Computed values

At the r2SCAN level, Ca₂MgO₃ in No. 194 shows a computed energy gap of 4.36 eV.

According to r2SCAN, CaLa2IrO6 in C2/m has a computed energy gap of 0.52 eV.

According to r2SCAN, cotunnite-type zirconia in No. 62 has a computed energy gap of 3.45 eV. Experimentally, ZrO2 (phase not stated) has a band gap of 5.8 eV.

At the PBEsol level, Pd₁₂GeSi₅ in No. 189 shows a computed energy gap of 0.00 eV.

At the HSE06 level, BeB12N2 in R-3m shows a computed energy gap of 3.80 eV.

According to r2SCAN, ScZr₃N₅ in No. 62 has a computed energy gap of 0.42 eV.

At the HSE06 level, antiferroelectric potassium cyanide shows a computed energy gap of 6.89 eV.

According to HSE06, germanium nitride in No. 70 has a computed energy gap of 3.26 eV.